Fe₁₂As₅ (iron arsenide) (R32) / DFT-r2SCAN / CIE L*: 78 / CIE 1976 a* coordinate: 2 / CIELAB yellow-blue coordinate b*: 3 / C* value in CIELAB color space: 4